Simulation summary

When LaCu2SnSb in P4/nmm is calculated with DFT (r2SCAN), the interband ε_2 at 3 eV is 16 and the interband ε_2 at 5 eV is 8.5.